DFT results

## AgNbMoAl (P4mm)
PBEsol results
bulk modulus B: 151 GPa